First-principles data

HSEsol run on Ra₂ZnTeO₆ in #225 finished: atomic volume = 13.7 A^3/atom
r²SCAN run on MgZr₃C₂N₂ in #139 finished: magnetic moment = 0.00 Bohr magnetons per atom
r²SCAN+rVV10 run on CdIn2GeN4 in I-4 finished: G-modulus = 62 GPa, Young modulus = 164 GPa
HSE06 run on BaLaFeHfO₆ in #7 finished: largest atomic magnetic moment = 3.98 μ_B, μ_0M_s = 0.00 T, energy gain of the FM state over the most stable alternative spin configuration = -167 meV per magnetic atom
HSE06 run on FeBeSi in I4mm finished: calculated bandgap = 1.53 eV
r²SCAN+rVV10 run on Ra2CdO3 in Pnma finished: atomic volume = 19.8 A^3/atom
RPBE run on K-Pt-In compound K₂Pt₂In in #71, (100) face (remark: on (100), C next to Pt, O to In and K) finished: RPBE activation energy for CO₂* dissociation = 1.38 eV, dissociative adsorption barrier of gas-phase CO₂ (RPBE) = 0.70 eV, RPBE energy of CO₂ fragments coadsorbed on neighboring sites = 0.54 eV, ETS for CO₂ dissociation in RPBE = 0.70 eV
r²SCAN run on Gd₂GeO₅ in #14 finished: bulk modulus = 114 GPa
r²SCAN run on strontium cadmium tin oxide (Sr₄CdSn₁₁O₁₆) in #1 finished: ΔEf = -1.80 eV atom⁻¹
GW (G0W0 from r²SCAN) run on MgAl₆SiAs₈ in #113, start: r²SCAN finished: calculated bandgap = 2.38 eV
r²SCAN run on SrPbHfGeO6 in F-43m finished: ρ = 8.57 g/cm^3, energy above the convex hull of competing phases = 46 meV/atom, cohesive energy (E_coh) = 5.81 eV atom⁻¹
r²SCANh run on Ti₅OsSi₁₂O₃₆ in #5 finished: atomic volume = 11.6 A^3/atom
r²SCAN+rVV10 run on cesium iridium sulfide (CsIr₂S₄) in #6, (001) face finished: surface energy per unit area = 0.29 J/m²
r²SCAN+rVV10 run on CaHfTeO₆ in #149 finished: ρ = 6.08 g/cm^3, energy above the convex hull of competing phases = 39 meV/atom, cohesive energy (E_coh) = 5.76 eV atom⁻¹
GGA-PBEsol run on titanium vanadium boride (TiV₂B₄) in #71 finished: magnetic moment = 0.00 Bohr magnetons per atom
r²SCAN run on HgCdZn₂Ti₉N₈ in #10 finished: ΔEf = -1.51 eV atom⁻¹